Relaxed structures from a DFT study of these cases, among others:
- a bilayer of H-MoSTe (Te-Mo-S from the bottom) on H-MoSTe (S-Mo-Te from the bottom) in AbA BaB stacking; sites lettered from the bottom, anions in capitals
- a bilayer of H-MoSTe (Te-Mo-S from the bottom) on H-MoSTe (S-Mo-Te from the bottom) in AbA CbC stacking; sites lettered from the bottom, anions in capitals
- a bilayer of H-MoSTe (Te-Mo-S from the bottom) on H-MoSTe (S-Mo-Te from the bottom) midway between AbA BaB and AbA CbC stacking; sites lettered from the bottom, anions in capitals
- a bilayer of H-MoSTe (Te-Mo-S from the bottom) on H-MoSTe (S-Mo-Te from the bottom) in AbA AcA stacking; sites lettered from the bottom, anions in capitals
- a bilayer of H-MoSTe (Te-Mo-S from the bottom) on H-MoSTe (S-Mo-Te from the bottom) sliding from AbA BaB to AbA CbC stacking; sites lettered from the bottom, anions in capitals
- a bilayer of H-MoSTe (Te-Mo-S from the bottom) on H-MoSTe (S-Mo-Te from the bottom) with its upper layer shifted 1/6 of the cell's long diagonal from AbA AcA stacking; sites lettered from the bottom, anions in capitals
- a bilayer of H-MoSTe (Te-Mo-S from the bottom) on H-MoSTe (S-Mo-Te from the bottom) with its upper layer shifted 5/12 of the cell's long diagonal from AbA AcA stacking; sites lettered from the bottom, anions in capitals
- a bilayer of H-MoSTe (Te-Mo-S from the bottom) on H-MoSTe (S-Mo-Te from the bottom) with its upper layer shifted 7/12 of the cell's long diagonal from AbA AcA stacking; sites lettered from the bottom, anions in capitals

They can include metastable forms, forms that only their symmetry keeps from distorting, and reference structures, such as a clean host or a free molecule. Many lattices were held, and may come from another functional.

A free-standing sheet (2 Mo, 2 S and 2 Te atoms), relaxed in r2SCAN+rVV10:
6
Lattice="2.9009 -1.6749 0 2.9009 1.6749 0 0 0 24" pbc="T T F"
S 0 0 6.518
Mo 1.934 0 7.989
Te 0 0 9.883
Te 0 0 14.117
Mo 3.868 0 16.011
S 0 0 17.482

A free-standing sheet (2 Mo, 2 S and 2 Te atoms), relaxed in r2SCAN+rVV10 with the layers' lateral shift held:
6
Lattice="2.9009 -1.6749 0 2.9009 1.6749 0 0 0 24" pbc="T T F"
S 0.003 0 6.634
Mo 1.934 0 8.106
Te 5.799 0 9.999
Te 0.97 0 14.001
Mo 4.834 0 15.894
S 0.964 0 17.366

A free-standing sheet (2 Mo, 2 S and 2 Te atoms), relaxed in r2SCAN+rVV10:
6
Lattice="2.9009 -1.6749 0 2.9009 1.6749 0 0 0 24" pbc="T T F"
S 0 0 6.821
Mo 1.934 0 8.293
Te 0 0 10.186
Te 1.934 0 13.814
Mo 0 0 15.707
S 1.934 0 17.179

A free-standing sheet (2 Mo, 2 S and 2 Te atoms), relaxed in r2SCAN+rVV10 with the layers' lateral shift held:
6
Lattice="2.9009 -1.6749 0 2.9009 1.6749 0 0 0 24" pbc="T T F"
S 5.8 0 6.776
Mo 1.934 0 8.248
Te 0.002 0 10.141
Te 2.415 0 13.859
Mo 0.484 0 15.752
S 2.419 0 17.224

A free-standing sheet (2 Mo, 2 S and 2 Te atoms), relaxed in r2SCAN+rVV10 with the layers' lateral shift held:
6
Lattice="2.9009 -1.6749 0 2.9009 1.6749 0 0 0 24" pbc="T T F"
S 5.801 0 6.71
Mo 1.934 0 8.181
Te 0.001 0 10.074
Te 2.9 0 13.926
Mo 0.967 0 15.819
S 2.902 0 17.29

A free-standing sheet (2 Mo, 2 S and 2 Te atoms), relaxed in r2SCAN+rVV10 with the layers' lateral shift held:
6
Lattice="2.9009 -1.6749 0 2.9009 1.6749 0 0 0 24" pbc="T T F"
S 0 0 6.685
Mo 1.934 0 8.157
Te 0 0 10.049
Te 3.384 0 13.951
Mo 1.45 0 15.843
S 3.385 0 17.315

A free-standing sheet (2 Mo, 2 S and 2 Te atoms), relaxed in r2SCAN+rVV10:
6
Lattice="2.9009 -1.6749 0 2.9009 1.6749 0 0 0 24" pbc="T T F"
S 0 0 6.687
Mo 1.934 0 8.159
Te 0 0 10.051
Te 3.868 0 13.949
Mo 1.934 0 15.841
S 3.868 0 17.313

A free-standing sheet (2 Mo, 2 S and 2 Te atoms), relaxed in r2SCAN+rVV10 with the layers' lateral shift held:
6
Lattice="2.9009 -1.6749 0 2.9009 1.6749 0 0 0 24" pbc="T T F"
S 5.8 0 6.604
Mo 1.934 0 8.076
Te 0.002 0 9.969
Te 4.833 0 14.031
Mo 2.901 0 15.924
S 4.837 0 17.396

A free-standing sheet (2 Mo, 2 S and 2 Te atoms), relaxed in rev-vdW-DF2:
6
Lattice="2.8943 -1.671 0 2.8943 1.671 0 0 0 24" pbc="T T F"
S 0 0 6.536
Mo 1.93 0 8.018
Te 0 0 9.93
Te 0 0 14.07
Mo 3.859 0 15.982
S 0 0 17.464

A free-standing sheet (2 Mo, 2 S and 2 Te atoms), relaxed in rev-vdW-DF2 with the layers' lateral shift held:
6
Lattice="2.8943 -1.671 0 2.8943 1.671 0 0 0 24" pbc="T T F"
S 0.003 0 6.656
Mo 1.93 0 8.138
Te 5.785 0 10.05
Te 0.968 0 13.95
Mo 4.823 0 15.862
S 0.962 0 17.344

A free-standing sheet (2 Mo, 2 S and 2 Te atoms), relaxed in rev-vdW-DF2:
6
Lattice="2.8943 -1.671 0 2.8943 1.671 0 0 0 24" pbc="T T F"
S 0 0 6.86
Mo 1.93 0 8.342
Te 0 0 10.255
Te 1.93 0 13.745
Mo 0 0 15.658
S 1.93 0 17.14

A free-standing sheet (2 Mo, 2 S and 2 Te atoms), relaxed in rev-vdW-DF2 with the layers' lateral shift held:
6
Lattice="2.8943 -1.671 0 2.8943 1.671 0 0 0 24" pbc="T T F"
S 5.786 0 6.811
Mo 1.929 0 8.293
Te 0.003 0 10.205
Te 2.409 0 13.795
Mo 0.483 0 15.707
S 2.415 0 17.189

A free-standing sheet (2 Mo, 2 S and 2 Te atoms), relaxed in rev-vdW-DF2 with the layers' lateral shift held:
6
Lattice="2.8943 -1.671 0 2.8943 1.671 0 0 0 24" pbc="T T F"
S 5.787 0 6.735
Mo 1.929 0 8.218
Te 0.002 0 10.129
Te 2.893 0 13.871
Mo 0.965 0 15.782
S 2.896 0 17.265

A free-standing sheet (2 Mo, 2 S and 2 Te atoms), relaxed in rev-vdW-DF2 with the layers' lateral shift held:
6
Lattice="2.8943 -1.671 0 2.8943 1.671 0 0 0 24" pbc="T T F"
S 0 0 6.702
Mo 1.93 0 8.184
Te 0 0 10.095
Te 3.376 0 13.905
Mo 1.447 0 15.816
S 3.377 0 17.298

A free-standing sheet (2 Mo, 2 S and 2 Te atoms), relaxed in rev-vdW-DF2:
6
Lattice="2.8943 -1.671 0 2.8943 1.671 0 0 0 24" pbc="T T F"
S 0 0 6.703
Mo 1.93 0 8.185
Te 0 0 10.097
Te 3.859 0 13.903
Mo 1.93 0 15.815
S 3.859 0 17.297

A free-standing sheet (2 Mo, 2 S and 2 Te atoms), relaxed in rev-vdW-DF2 with the layers' lateral shift held:
6
Lattice="2.8943 -1.671 0 2.8943 1.671 0 0 0 24" pbc="T T F"
S 5.787 0 6.62
Mo 1.929 0 8.102
Te 0.002 0 10.014
Te 4.822 0 13.986
Mo 2.894 0 15.898
S 4.825 0 17.38

A free-standing sheet (2 Mo, 2 S and 2 Te atoms), relaxed in optB86b-vdW:
6
Lattice="2.8914 -1.6693 0 2.8914 1.6693 0 0 0 24" pbc="T T F"
S 0 0 6.534
Mo 1.928 0 8.016
Te 0 0 9.928
Te 0 0 14.072
Mo 3.855 0 15.984
S 0 0 17.466

A free-standing sheet (2 Mo, 2 S and 2 Te atoms), relaxed in optB86b-vdW with the layers' lateral shift held:
6
Lattice="2.8914 -1.6693 0 2.8914 1.6693 0 0 0 24" pbc="T T F"
S 0.003 0 6.651
Mo 1.928 0 8.134
Te 5.78 0 10.046
Te 0.967 0 13.954
Mo 4.819 0 15.866
S 0.961 0 17.349

A free-standing sheet (2 Mo, 2 S and 2 Te atoms), relaxed in optB86b-vdW:
6
Lattice="2.8914 -1.6693 0 2.8914 1.6693 0 0 0 24" pbc="T T F"
S 0 0 6.857
Mo 1.928 0 8.34
Te 0 0 10.254
Te 1.928 0 13.746
Mo 0 0 15.66
S 1.928 0 17.143

A free-standing sheet (2 Mo, 2 S and 2 Te atoms), relaxed in optB86b-vdW with the layers' lateral shift held:
6
Lattice="2.8914 -1.6693 0 2.8914 1.6693 0 0 0 24" pbc="T T F"
S 5.78 0 6.807
Mo 1.927 0 8.29
Te 0.003 0 10.203
Te 2.407 0 13.797
Mo 0.482 0 15.71
S 2.412 0 17.193

A free-standing sheet (2 Mo, 2 S and 2 Te atoms), relaxed in optB86b-vdW with the layers' lateral shift held:
6
Lattice="2.8914 -1.6693 0 2.8914 1.6693 0 0 0 24" pbc="T T F"
S 5.781 0 6.731
Mo 1.928 0 8.214
Te 0.002 0 10.127
Te 2.89 0 13.873
Mo 0.964 0 15.786
S 2.893 0 17.269

A free-standing sheet (2 Mo, 2 S and 2 Te atoms), relaxed in optB86b-vdW with the layers' lateral shift held:
6
Lattice="2.8914 -1.6693 0 2.8914 1.6693 0 0 0 24" pbc="T T F"
S 0 0 6.698
Mo 1.928 0 8.182
Te 0 0 10.093
Te 3.373 0 13.907
Mo 1.446 0 15.818
S 3.374 0 17.302

A free-standing sheet (2 Mo, 2 S and 2 Te atoms), relaxed in optB86b-vdW:
6
Lattice="2.8914 -1.6693 0 2.8914 1.6693 0 0 0 24" pbc="T T F"
S 0 0 6.7
Mo 1.928 0 8.183
Te 0 0 10.095
Te 3.855 0 13.905
Mo 1.928 0 15.817
S 3.855 0 17.3

A free-standing sheet (2 Mo, 2 S and 2 Te atoms), relaxed in optB86b-vdW with the layers' lateral shift held:
6
Lattice="2.8914 -1.6693 0 2.8914 1.6693 0 0 0 24" pbc="T T F"
S 5.781 0 6.617
Mo 1.927 0 8.1
Te 0.002 0 10.012
Te 4.817 0 13.988
Mo 2.892 0 15.9
S 4.82 0 17.383

A free-standing sheet (2 Mo, 2 S and 2 Te atoms), relaxed in LDA:
6
Lattice="2.8509 -1.646 0 2.8509 1.646 0 0 0 24" pbc="T T F"
S 0 0 6.558
Mo 1.901 0 8.023
Te 0 0 9.921
Te 0 0 14.079
Mo 3.801 0 15.977
S 0 0 17.442

A free-standing sheet (2 Mo, 2 S and 2 Te atoms), relaxed in LDA with the layers' lateral shift held:
6
Lattice="2.8509 -1.646 0 2.8509 1.646 0 0 0 24" pbc="T T F"
S 0.002 0 6.699
Mo 1.901 0 8.165
Te 5.699 0 10.062
Te 0.953 0 13.938
Mo 4.751 0 15.835
S 0.948 0 17.301

A free-standing sheet (2 Mo, 2 S and 2 Te atoms), relaxed in LDA:
6
Lattice="2.8509 -1.646 0 2.8509 1.646 0 0 0 24" pbc="T T F"
S 0 0 6.947
Mo 1.901 0 8.413
Te 0 0 10.312
Te 1.901 0 13.688
Mo 0 0 15.587
S 1.901 0 17.053

A free-standing sheet (2 Mo, 2 S and 2 Te atoms), relaxed in LDA with the layers' lateral shift held:
6
Lattice="2.8509 -1.646 0 2.8509 1.646 0 0 0 24" pbc="T T F"
S 5.699 0 6.885
Mo 1.9 0 8.351
Te 0.003 0 10.249
Te 2.373 0 13.751
Mo 0.475 0 15.649
S 2.379 0 17.115

A free-standing sheet (2 Mo, 2 S and 2 Te atoms), relaxed in LDA with the layers' lateral shift held:
6
Lattice="2.8509 -1.646 0 2.8509 1.646 0 0 0 24" pbc="T T F"
S 5.7 0 6.788
Mo 1.9 0 8.254
Te 0.002 0 10.152
Te 2.849 0 13.848
Mo 0.95 0 15.746
S 2.853 0 17.212

A free-standing sheet (2 Mo, 2 S and 2 Te atoms), relaxed in LDA with the layers' lateral shift held:
6
Lattice="2.8509 -1.646 0 2.8509 1.646 0 0 0 24" pbc="T T F"
S -0.001 0 6.735
Mo 1.901 0 8.202
Te 0.001 0 10.099
Te 3.326 0 13.901
Mo 1.425 0 15.798
S 3.327 0 17.265

A free-standing sheet (2 Mo, 2 S and 2 Te atoms), relaxed in LDA:
6
Lattice="2.8509 -1.646 0 2.8509 1.646 0 0 0 24" pbc="T T F"
S 0 0 6.733
Mo 1.901 0 8.199
Te 0 0 10.096
Te 3.801 0 13.904
Mo 1.901 0 15.801
S 3.801 0 17.267

A free-standing sheet (2 Mo, 2 S and 2 Te atoms), relaxed in LDA with the layers' lateral shift held:
6
Lattice="2.8509 -1.646 0 2.8509 1.646 0 0 0 24" pbc="T T F"
S 5.701 0 6.647
Mo 1.901 0 8.113
Te 0.001 0 10.01
Te 4.751 0 13.99
Mo 2.851 0 15.887
S 4.752 0 17.353

A free-standing sheet (2 Mo, 2 S and 2 Te atoms), relaxed in r2SCAN+rVV10 with the layers' lateral shift held:
6
Lattice="2.9009 -1.6749 0 2.9009 1.6749 0 0 0 24" pbc="T T F"
S 2.9 1.672 6.675
Mo 1.934 0 8.147
Te 2.902 -1.672 10.04
Te 2.9 0.416 13.96
Mo 0.967 0.419 15.853
S 2.902 0.421 17.325
